Simulation summary

## alpha-quartz SiO2 (P3221, No. 154), (H(i) + Hf(Si)) complex, charge 0, spin 1/2, about C1 symmetry, nucleus: O with 1 Si at 1.60 Å and 1 Hf at 1.93 Å, 2.43 Å from the atom with the most spin
PBEsol on HSE06 geometries results
remark: this charge is never the stable one
¹⁷O hyperfine coupling (A_xx + A_yy + A_zz)/3: -7.39 MHz
anisotropic ¹⁷O hyperfine coupling constant b (A∥ = a + 2b): -7.49 MHz
nuclear quadrupole coupling constant of ¹⁷O: -2.57 MHz
Voronoi spin population of the atom: 0.043 electrons

## monoclinic HfO2 (P21/c), N on O's site next to Si on Hf's site, charge 0, spin 1/2, on the O site with 4 Hf at a mean 2.20 Å, about C1 symmetry, nucleus: O with 3 Hf at 2.06 to 2.15 Å, 2.39 Å from the atom with the most spin
DFT-HSE06 results
remark: this charge is never the stable one
¹⁷O hyperfine coupling (A_xx + A_yy + A_zz)/3: -51.2 MHz
anisotropic ¹⁷O hyperfine coupling constant b (A∥ = a + 2b): -25.0 MHz
nuclear quadrupole coupling constant of ¹⁷O: -1.28 MHz
asymmetry parameter η: 0.83
Voronoi spin population of the atom: 0.147 electrons
s-orbital spin population in the atom's PAW sphere: 0.007 electrons